Simulation summary

At the r2SCAN with HSE06 band edges level, PdSi on CdSe(0001) (remark: this method failed a lab check: a barrier's change between two contacts on one III–V crystal; this method failed a lab check: a barrier's change between two nitrides or other such compounds on Si or Ge) shows a φ$_{Bn}$ of -0.120 eV and a φ$_{Bp}$ of 1.53 eV.
At the r2SCAN+rVV10 level, Pnma PrScO3(001) on Fm-3m Rb2O(110) shows a W$_{sep}$ of 1.07 J m-2, a closest atomic contact across the interface of 2.05 Å and an interface dipole barrier of 2.25 eV.
According to r2SCAN+rVV10, I4/mcm Co2B(101) on Cmce KO(110) (remark: this method failed a lab check: work of separation) has a W$_{sep}$ of 1.22 J m-2.
According to r2SCAN+rVV10, NdZn(100) grown on ScAlN$_2$(010) [wurtzite (10-10)] (remark: this method failed a lab check: work of separation) has a W$_{sep}$ of 2.05 J m-2.
According to r2SCAN+rVV10, Al(111) grown on TlInTe$_2$(110), coincidence cell 2 has a closest atomic contact across the interface of 2.89 Å and an interface dipole barrier of 0.246 eV.
At the DFT-r2SCAN level, Au3Mg on amorphous SiO2 (remark: a learned potential made the glass) shows a metal gate effective work function of 3.97 eV, a workfunction of the detached gate metal of 3.88 eV and a work per unit area to separate the interface without relaxation of 0.896 J m-2.
According to r2SCAN+rVV10 with HSE06 band edges, OsP$_2$(101) on top of GaAs(110), coincidence cell 2 has a ΔE$_v$ (OsP$_2$ relative to GaAs) of -0.0506 eV and a ΔE$_c$ (OsP$_2$ relative to GaAs) of 0.0204 eV.
At the r2SCAN+rVV10 level, Cmc21 MoP2(010) on Pm-3m Ti3AlN(110) shows a W$_{sep}$ of 4.21 J m-2, a closest atomic contact across the interface of 2.37 Å and a contact potential difference Φ(MoP$_2$) − Φ(Ti$_3$AlN) of 1.54 eV.
According to r2SCAN+rVV10, PdCu$_3$(111) grown on hexagonal BN(0001) has a closest atomic contact across the interface of 2.97 Å and an interface dipole barrier of 1.04 eV.
According to r2SCAN+rVV10 with HSE06 band edges, the Pd(001)–Hf-ended SrHfO$_3$(101) (orthorhombic perovskite type) interface has a φ$_{Bn}$ of 3.24 eV.
According to DFT-r2SCAN, Cu alloyed with Si (T = 600 K) has a ΔG$_{seg}$ (bulk → GB) of -0.415 eV, a solute segregation energy at the strongest trapping site of -0.515 eV and an excess volume per solute atom of 0.768 Å³.
At the r2SCAN+rVV10 with HSE06 band edges level, Ag$_3$PS$_4$(110) on top of AlN(10-10) shows a ΔE$_v$ (Ag$_3$PS$_4$ relative to AlN) of 1.21 eV and a ΔE$_c$ (Ag$_3$PS$_4$ relative to AlN) of -2.13 eV.
According to r2SCAN+rVV10, CrSb(10-10) grown on PbS(100) has a closest atomic contact across the interface of 2.54 Å and an interface dipole barrier of 1.03 eV.
According to DFT-r2SCAN, BFeW in Pnma has a shear modulus G of 178 GPa and a tensile modulus of 441 GPa.
At the r2SCAN+rVV10 level, SiS$_2$(100) grown on AlN(11-20) shows a W$_{sep}$ of 0.335 J m-2, a closest atomic contact across the interface of 2.53 Å and an interface dipole barrier of -0.875 eV.
According to DFT-r2SCAN, a (10-11)-oriented surface of GeMnPd in P-62m has a surface energy σ of 1.14 J m-2.